DFT results

According to HSE06 ΔSCF on r2SCAN+rVV10 geometries, a surface Si atom (bonded to F and 3 N; 1.7 Å below the adsorbate-free surface's top heavy atom) beside adsorbed atomic O on amorphous Si₃N₄ surface bearing 4.3 F nm⁻² and 4.3 NH nm⁻² (θ = 0.86 nm⁻²) (remark: its lab check passed, but had no case like this; one small patch, and a learned potential made the glass; the surface is metastable, as it has a lower form; a bond of the surface opens) has a BE(Si 2p3/2) relative to E_vac of the surface prior to adsorption (single-line experimental calibration) of 107.61 eV and a binding energy offset of the silicon 2p3/2 photoemission peak from the substrate's own peak of 0.52 eV.

According to HSE06 ΔSCF on r2SCAN+rVV10 geometries, a Si atom (bonded to 2 N and 2 C) of intact adsorbed SiMe2(NMe2)2 on F-terminated α-cristobalite SiO₂(101) (4.9 F/nm²) (θ = 0.61 nm⁻²) (remark: its lab check passed, but had no case like this) has a BE(Si 2p3/2) relative to E_vac of the surface prior to adsorption (single-line experimental calibration) of 107.39 eV and a binding energy offset of the silicon 2p3/2 photoemission peak from the substrate's own peak of -2.45 eV.